First-principles data

At the DFT (r2SCAN) level, Zr4CoNi3Ge4 (I-42m) shows a formation enthalpy of -0.76 eV atom⁻¹.